First-principles data

compound  case  method  shortest distance from the molecule's Mo to the surface's Cu [Å]  shortest distance from the molecule's O to the surface's Cu [Å]  shortest distance from the molecule's Br to the surface's Cu [Å]  maximum adsorption-induced Mo–Br bond stretching in the molecule [%]  Bader net charge of the adsorbate [e]
Cu(111) (clean surface)  MoO2Br2 adsorbed, 0.88 nm² cell  r2SCAN+rVV10  2.64  2.05  2.60  15  -0.71